{"compound": "rhombohedral GaAlN2", "space_group": "R3m", "system": "+0.75% strain applied along the [11-20] axis", "method": "DFT-PBEsol", "average transverse strain [%]": -0.189}
{"compound": "rhombohedral Ti3HfCP3", "space_group": "R3m", "system": "-1.5% strain applied along the [0001] axis", "method": "DFT-PBE", "average transverse strain [%]": 0.492}